First-principles data

1. cubic double perovskite RuCrSr2O6: r2SCAN+U volume 11.8 Å^3/atom
2. ottemannite (Sn2S3) (space group Pnma): r²SCAN theoretical density 4.45 g/cm3, ΔE vs. competing phases -1 meV atom⁻¹, cohesive energy (E_coh) 3.57 eV atom⁻¹ [measured: density = 4.806 g/cm³ (ottemannite, calculated from X-ray cell)]
3. WPN3 (space group P-62m, No. 189): r²SCAN (remark: the magnetic order is undecided) maximum local magnetic moment 1.41 μ_B, magnetisation μ0M 0.14 T, absolute spin polarisation at the Fermi level 62 %, FM stabilisation energy against the most favourable competing order -3 meV per magnetic atom
4. BeSrPH (space group P4/nmm, No. 129): r²SCAN theoretical E_gap 1.50 eV
5. Rh2EuSi2 (space group I4/mmm, No. 139): GGA-PBE volume 17.2 Å^3/atom
6. CrCsO2 (space group C2/m, No. 12): r2SCAN+U theoretical minimum direct energy gap 0.81 eV
7. Au3NaRb2As2 (space group R-3m, No. 166): r2SCAN+rVV10 magnetic moment 0.00 μ_B/atom
8. FeNiNa2O4 (space group P-1, No. 2): r²SCAN theoretical E_gap 0.27 eV
9. PbTl3SBr3 (space group R3m, No. 160): optB88-vdW magnetic moment 0.00 μ_B/atom
10. cerium ditelluride (space group P4/nmm, No. 129): GGA-PBE theoretical density 7.01 g/cm3, ΔE vs. competing phases 9 meV atom⁻¹, cohesive energy (E_coh) 4.30 eV atom⁻¹, DOS at EF 1.29 per eV per atom
11. Li2Fe2(SO4)2F3 (space group P1): r2SCAN+U volume 11.9 Å^3/atom
12. TiZrRa2O6 (space group P4mm, No. 99): r2SCANh theoretical E_gap 3.71 eV
13. MnNiSrO4 (space group P21/m, No. 11): r²SCAN volume 12.2 Å^3/atom
14. Al2Pd6B (space group P-62m, No. 189): r²SCAN volume 13.5 Å^3/atom
15. 1T-hafnium disulfide (space group P-3m1, No. 164): HSE06 theoretical E_gap 1.85 eV [measured: band gap = 1.96 eV (indirect)]
16. RbFeO6C2 (space group P-421m, No. 113): r²SCAN (remark: the magnetic order is undecided) magnetic moment 0.10 μ_B/atom
17. SnNa2B3 (space group R-3m, No. 166): r²SCAN enthalpy of formation -0.07 eV atom⁻¹
18. RuO5P (space group C2/c, No. 15): r²SCAN maximum local magnetic moment 1.20 μ_B, magnetisation μ0M 0.00 T, FM stabilisation energy against the most favourable competing order -194 meV per magnetic atom
19. SnHf2Ba3O9 (space group P-3m1, No. 164): an optimally tuned hybrid (PBE-based) SR exact-exchange weight from optimal tuning 24.9 %, Wannier function spread (tuning orbital) 1.46 Å²
20. B2 CdHo: r²SCAN volume 25.4 Å^3/atom
21. SrLaGaO4 (space group I4mm): r²SCAN magnetic moment 0.00 μ_B/atom
22. InPt2YLu (space group P42/mnm, No. 136): r²SCAN magnetic moment 0.00 μ_B/atom
23. MgSrO2 (space group P63/mmc, No. 194): GGA-PBE theoretical E_gap 3.12 eV
24. alpha-alumina: r2SCAN+rVV10 enthalpy of formation -3.37 eV atom⁻¹ [measured: formation enthalpy = -3.4735 eV/atom (α)]